Computed values

At the r²SCAN level, Sc3PdSn2 in P4/mmm shows a density of states within about 0.4 eV of the Fermi level of 0.750 states/eV per atom, a shear modulus (Hill average) of 27.41 GPa, a Young's modulus (Hill average) of 74.25 GPa, an elastic constant C11 of 122.9 GPa, an elastic constant C12 of 57.47 GPa and an elastic constant C13 of 69.80 GPa. At the TM level, neutral Ni on the Fe site (Ni_Fe) (next to 2 Co, 4 Fe, 5 Ni and 1 Pd) in Fe6Co2PdNi3 in P2/m (24-atom supercell) shows a density of states within about 0.4 eV of the Fermi level of 0.837 states/eV per atom, a spin polarisation near the Fermi level of -51.97 %, a net spin moment of the cell of 40.85 μB and a largest spin moment on one atom of 2.745 μB. At the HSE12 level, a neutral Ga-site vacancy (V_Ga) (9-fold site) in YPd6Ga4 in P-6m2 (33-atom supercell) shows a density of states within about 0.4 eV of the Fermi level of 0.307 states/eV per atom. At the HISS level, a neutral Mg-site vacancy (V_Mg) in MgAg2TeSe4 in Imma (32-atom supercell) shows a density of states within about 0.4 eV of the Fermi level of 0.117 states/eV per atom. At the HSE06 level, A15 Mo3Al in Pm-3n shows a density of states within about 0.4 eV of the Fermi level of 0.328 states/eV per atom. At the HSE06 level, a neutral Y interstitial in Y8Ge3PS4 in R-3m (32-atom cell) shows a density of states within about 0.4 eV of the Fermi level of 0.198 states/eV per atom. At the r²SCAN level, neutral Co on the Au site (Co_Au) (next to 7 Al) in CoAu3Al6 in P3m1 (40-atom supercell) shows a density of states within about 0.4 eV of the Fermi level of 0.214 states/eV per atom. According to HSE06, CaScSe2 in P4/mmm has a density of states within about 0.4 eV of the Fermi level of 0.348 states/eV per atom.